DFT results

| Compound | Space group | Functional | Remark | Result |
|---|---|---|---|---|
| P63/mmc TaS2(0001)/Fm-3m Ir2P(111) junction | - | r2SCAN+rVV10 | - | interfacial work of separation 1.64 J m⁻²; minimum atom–atom distance between film and substrate 2.33 Å; contact potential across the interface 1.11 eV |
| Fm-3m CaO(100)/R-3m B(11-20) junction | - | r2SCAN+rVV10 | - | interfacial work of separation 1.52 J m⁻²; minimum atom–atom distance between film and substrate 1.36 Å; interfacial dipole shift -2.54 eV |
| Pn-3m SiC2N4(100)/I4/mmm Ca4Sb2O(001) junction | - | r2SCAN+rVV10 | - | interfacial work of separation 0.368 J m⁻²; minimum atom–atom distance between film and substrate 2.38 Å; interfacial dipole shift 0.643 eV |
| I4/m Ti5Se4(100) contact to Pnma SrV2O6(001) | - | r2SCAN+rVV10 with HSE06 band edges | this method failed a lab check: a barrier's change between two metals on one substrate | n-SBH 0.522 eV; p-SBH 3.68 eV |
| Cu(111) on Sb2O3(100) (valentinite structure) | - | r2SCAN+rVV10 | - | interface spacing 2.32 Å |
| P-6m2 TaN(11-20) on Cm ScAl3N4(010) [wurtzite (11-20)] | - | r2SCAN+rVV10 with HSE06 band edges | this method failed a lab check: a barrier's change between two metals on one substrate | n-SBH 2.35 eV; p-SBH 2.69 eV |
| BiOBr/PtTeS heterobilayer | - | r2SCAN+rVV10 | - | interfacial binding energy (E_b) 12.6 meV/Å^2; interlayer separation 3.39 Å; dipole-induced potential step at the interface -0.121 eV |
| P42/nmc ZrO2(101) on P63/mmc MoTe2(0001) | - | r2SCAN+rVV10 | - | interfacial work of separation 0.479 J m⁻²; minimum atom–atom distance between film and substrate 3.30 Å; interfacial dipole shift 0.502 eV |
| I4/m Ta4N5(001) contact to Fm-3m KCl(100) | - | r2SCAN+rVV10 with HSE06 band edges | this method failed a lab check: a barrier's change between two metals on one substrate | n-SBH 1.42 eV; p-SBH 5.17 eV |
| Pm-3m YbIn(100)/C2/m TaTe2(20-1) junction | - | r2SCAN+rVV10 | - | interfacial work of separation 1.57 J m⁻²; minimum atom–atom distance between film and substrate 2.96 Å; contact potential across the interface -2.02 eV |
| tetragonal Au4 Cr1 | I4/m | r²SCAN | - | net magnetization 0.00 μ_B/atom |
| monoclinic O5 Pd1 Se2 | C2/c | HSE | - | theoretical band gap E_g 2.86 eV |
| Pnma NiGe(101) contact to I4/mcm TlInSe2(100) | - | r2SCAN+rVV10 with HSE06 band edges | this method failed a lab check: a barrier's change between two metals on one substrate | n-SBH -0.0406 eV; p-SBH 0.989 eV |
| I4/mmm XeF2(101)/P21/c ZrO2(111) junction | - | r2SCAN+rVV10 | - | interfacial work of separation 0.761 J m⁻²; minimum atom–atom distance between film and substrate 2.02 Å; interfacial dipole shift 0.116 eV |
| R-3 MgTiO3(0001)/P63/mmc WS2(0001) heterojunction | - | r2SCAN+rVV10 with HSE06 band edges | - | valence-band edge of MgTiO3 above that of WS2 -0.401 eV; conduction-band edge of MgTiO3 above that of WS2 3.36 eV |
| C2/c GdNbO4(010)/P-3m1 CaMg2As2(0001) junction | - | r2SCAN+rVV10 | - | interfacial work of separation 0.762 J m⁻²; minimum atom–atom distance between film and substrate 2.02 Å; interfacial dipole shift -0.354 eV |